Computed values

Calculations on Al on Si's site next to Ga on Si's site in diamond cubic Si (Fd-3m) (net spin 1 μB at charge -1 and 0 μB at charge -2) with DD-r²SCAN (remark: the pair isn't bound at some charges) yield a ΔQ (-1/-2) of 1.59 amu^½ Å and a ΔR_max between charge states -1 and -2 of 0.13 angstrom.

With LAK on r²SCAN geometries, we obtain for an O atom (bonded to 4 In; 3.27 Å from the defect) at interstitial H (charge -1; as H on metal; nearest metals Zn at 1.6 Å, Zn at 1.6 Å, In at 2.9 Å, In at 2.9 Å and In at 3.2 Å) in amorphous indium zinc oxide with an atomic In:Zn ratio of 1:1 (remark: such values missed their lab check; a learned potential made the glass; usually not the lowest form at this charge; includes a lasting rearrangement of the glass) a NQCC C_Q for ¹⁷O of -1.86 MHz.

With PBEsol ΔSCF on r²SCAN+rVV10 geometries, we obtain for a surface Ti atom (bonded to 5 O, and to N of the adsorbate; 1.6 Å below the adsorbate-free surface's top heavy atom) beside intact adsorbed HNMe2 on hydroxyl-covered anatase TiO2(001) with a terminal OH density of 4.7 × 10¹⁴ cm⁻² (coverage 0.78 per nm²) (remark: the real surface's full reconstruction is left out; at best metastable, as a reacted form is lower; less sure for a transition metal in a compound) a ΔE_B(Ti 2p3/2) relative to the substrate line of -0.12 eV.

With HSE06 ΔSCF on r²SCAN geometries, we obtain for N_O–Hf_Y in bixbyite Y2O3 (charge 0, on the Y site with 6 O at 2.25 to 2.33 Å, atom: N with 1 Hf at 2.03 Å and 3 Y at 2.27 to 2.35 Å, part of the defect) (remark: such values missed their lab check) a N 1s XPS chemical shift vs. N on the O site (q = -1) of 0.78 eV.

Calculations on a Zn atom (bonded to 4 O at 1.93 to 2.09 Å) (the lower in coupling of 2 such) in amorphous In-Zn oxide (In:Zn = 1:2) (defect-free, quenched sample 4) with r²SCAN (remark: such values missed their lab check; a learned potential made the glass; the sign means little, as η is near 1) yield a C_Q (e²qQ/h) of ⁶⁷Zn of -21.7 MHz and a quadrupolar asymmetry parameter η_Q of 0.98.

Calculations on an O atom (bonded to 1 Zn at 1.95 Å and 2 Hf at 2.09 to 2.16 Å; 3.1 Å from the defect's centre; 0.2 Å into the amorphous HfO2 from the interface) at interstitial O (charge -2; 0.8 Å into the amorphous In3GaZn2O8 from the interface) in a stack of all-amorphous HfO2-on-In3GaZn2O8 stack with HSE06 (remark: one small model of the interface; includes a wider rearrangement of the stack) yield a ground-state IAO charge of O of -0.99 e.

With B2GP-PLYP-D3(BJ)//ωB97X-D3(BJ), we obtain for the gas-phase dissociative ionization e⁻ + Cu(OH)(iPr-amd) → Cu(OH) + iPr-amd⁺ (rearranged) + 2 e⁻ (iPr-amd: N,N'-diisopropylacetamidinato) (remark: not checked against measurements) an E_th (thermochemical, 0 K) of 7.74 eV.

Calculations on Li_Ga–In_Ga in beta-Ga2O3 (charge -1, spin 1/2, on the Ga site with 4 O at a mean 1.84 Å and the Ga site with 6 O at a mean 2.00 Å, about C1 symmetry, nucleus: Ga with 4 O at 1.78 to 1.88 Å, 3.23 Å from the atom with the most spin) with PBEsol on HSE06 geometries yield a N↑ − N↓ in the atom's Voronoi cell of -0.001 electrons.

Calculations on the reaction O-H* + SiH3Me → O-SiH2Me* + H2 (first ligand exchange) on OH-terminated α-cristobalite SiO2(101) with 4.9 OH nm⁻² as single silanols (1.63 nm² cell) with r²SCAN+rVV10 yield a position of the slab's highest filled level on the vacuum scale following the reaction and release of any volatile product of -7.87 eV, a vacuum-aligned lowest empty level of the slab after reaction and purge of any gaseous product of -1.32 eV and a change in slab dipole per cell along the outward normal from before to after the step, once any volatile product has left of 0.26 e Å.

Calculations on an ordered monolayer of the amine C10H6F17N (R-NH2 → RNH2*, R = 1H,1H,2H,2H-perfluorodecyl) on bare AlN(10-10) (2.16 molecules per nm², 1 per cell) with r²SCAN+rVV10 on rev-vdW-DF2 geometries (remark: this kind of calculation missed its lab check; such changes were mostly too negative; protons moved, so the layer isn't quite the equation's product) yield a surface-dipole contribution to the work function change on coating (vacuum-level step, no band bending) of -0.86 eV.

Calculations on the transition state of the gas-phase abstraction Co(EtCp)2 + H → Co(cyclo[C(CHCH3)CHCHCHCH])(EtCp) + H2 (triplet path) with ωB97X-D3(BJ) yield a length of the C-H bond being cleaved of 1.26 angstrom, a bond order (Mayer) of the C–H bond undergoing cleavage of 0.58, a forming H–H bond length of 1.03 angstrom and a H-H Mayer bond order (forming bond) of 0.39.

With r²SCAN, we obtain for an O atom (bonded to 3 In and 1 Ga; 3.77 Å from the defect) at interstitial H (charge -1; as H on metal; nearest metals In at 1.8 Å, In at 1.9 Å, In at 2.9 Å, In at 3.2 Å and In at 3.3 Å) in amorphous In-Ga oxide (In:Ga = 3:1) (remark: not checked against measurements; a learned potential made the glass; usually not the lowest form at this charge; without the cell's charged background, about 0.2 eV higher per unit of positive charge; with the core hole its sign may differ) an initial-state ΔBE(O 1s) vs. the O mean in the defect-free film of -0.66 eV and an O 1s binding energy shift in the initial-state approximation, relative to the same atom without the defect of -0.07 eV.

Calculations on an O atom (bonded to 3 Ga; 2.36 Å from the defect) at an O vacancy holding two H (charge +2; as one H on metal and a hydroxyl; the missing O was bonded to 3 Ga and 1 Zn; nearest metals Ga at 1.8 Å, Ga at 2.0 Å, Ga at 2.4 Å, Zn at 2.7 Å and Ga at 3.5 Å) in non-crystalline In–Ga–Zn oxide with [In]:[Ga]:[Zn] = 1:4:1 with r²SCAN (remark: not checked against measurements; a learned potential made the glass; without the cell's charged background, about 0.2 eV higher per unit of positive charge; with the core hole its sign may differ) yield an initial-state ΔBE(O 1s) vs. the O mean in the defect-free film of 0.95 eV and an O 1s binding energy shift in the initial-state approximation, relative to the same atom without the defect of 1.09 eV.

Calculations on the gas-phase dissociative electron attachment e⁻ + As(NH2)(NHtBu)2 → As(NH2)(NHtBu)⁻ + NHtBu with ωB97M-V//ωB97X-D3(BJ) (remark: not checked against measurements) yield an E_th (thermochemical, 0 K) of 2.02 eV.

Calculations on N_i–Nb_Hf in monoclinic HfO2 (P21/c, no. 14) (charge +1, spin 1/2, about C1 symmetry, nucleus: O with 3 Hf at 2.05 to 2.08 Å and 1 O at 2.36 Å, 3.17 Å from the atom with the most spin) with r²SCAN on HSE06 geometries (remark: this charge is never the stable one; in a test radical the isotropic part was over 25% off the all-electron value) yield a ¹⁷O hyperfine coupling (A_xx + A_yy + A_zz)/3 of -12.2 MHz and an A_dip(¹⁷O) (A∥ = A_iso + 2A_dip) of -7.03 MHz.

Calculations on SiHCl3/NiSi(010) (Ni/Si-terminated, axis convention b < a < c) with r²SCAN+rVV10//rev-vdW-DF2 (remark: the same calculation in rev-vdW-DF2 missed its lab check; some starts fell apart, so it may be short-lived) yield a ΔE_ads (negative for stable adsorption) of -1.24 eV and a formation energy relative to HCl(g), SiH4(g) and H2(g) of -3.78 eV.

Calculations on the capture of a free electron by vapor-phase SeH(NiPr2) with dissociation to SeH⁻ + NiPr2 with r²SCAN-D4//ωB97X-D3(BJ) (remark: not checked against measurements) yield an E_th (thermochemical, 0 K) of -0.40 eV.

Calculations on the ligand redistribution HfHI3(g) + SiH4(g) → HfH2I2(g) + SiH3I(g) with ωB97X-D3(BJ) yield a reaction entropy ΔS_r (298 K, 1 bar) of 27.4 J/(mol K) and a zero-point energy difference (products minus reactants) of -1.7 kJ/mol.

With r²SCAN+rVV10, we obtain for acetylacetone (enol) adsorbed on GaAs(100)-(2×2), ending in As-S pairs (coverage 0.78 per nm², intact) an adsorbate net charge from Bader analysis of -0.03 e and a vacuum level shift ΔE_vac due to adsorption of -0.92 eV.

Calculations on an F atom (bonded to La of the surface; accepting 2 H bonds from O) of reacted ClF3 (split into ClF2 (on La) and F (on La)) on hydroxylated hexagonal La2O3(0001) (10.0 OH/nm²) (coverage 0.83 per nm²) with HSE06 ΔSCF on r²SCAN+rVV10 geometries (remark: not checked against measurements; one of several forms of this termination; the surface is metastable, as it has a lower form; other products may be lower; a little less sure, as it converged slowly) yield a F 1s chemical shift referenced to gas-phase ClF3, mean of 3 F bonded to Cl of -5.97 eV.

Calculations on H at the Σ3 (111)[1-10] symmetric tilt grain boundary (coherent twin) in fcc Ir (interstitial, 1.3 solute atoms per nm²) with LAK + Landauer transport (remark: the same calculation in r2SCAN missed its lab check on pure metals' clean boundaries; the solute hardly binds there; the solute's site lies off the boundary plane; may not be converged) yield a Δγ_GB (specific resistance change from the clean GB) of 0.0049 fΩ m², a specific resistance of 0.105 fΩ m², a mean reflection coefficient for electrons of 16.3 % and an area-normalized Landauer conductance of 1.557 ×10¹⁵ S/m².

With rev-vdW-DF2, we obtain for the band of the torsion of OH bonded to Ga (mixed with the Ga-O stretch of OH bonded to Ga; the highest in wavenumber of 4 such; one mode per cell) on OH/H2O-terminated GaN(0001) (3:1 ratio, all surface Ga atoms capped) (1.0 nm² cell) (remark: not checked against measurements; the slab has an unscreened polarization field) an infrared intensity per cell for polarization perpendicular to the surface of 2.5 km/mol.

Calculations on the reaction MoO2I2* → MoOI2* + O* on Mo(321) precovered with 10.8 H per nm² (1.11 nm² cell) with r²SCAN+rVV10//rev-vdW-DF2 (remark: the same calculation in rev-vdW-DF2 missed its lab check on clean surfaces' barriers; the layer rearranges into a higher form than its reference, and a lower one may exist; it may split as it lands) yield an E_a from the adsorbed reactant of 0.65 eV.

With r²SCAN, we obtain for Sn-doped tetragonal ZrO2 (P42/nmc) with 6.25% of the cation sites substituted (clamped to the polar phase's (111) plane at +2% biaxial strain, in its own lowest orientation, one quasi-random Zr30Sn2O64 cell) (remark: not checked against measurements; the tetragonal cell is distorted, and is tetragonal only on average) a ⟨ε_∞⟩ of 4.97.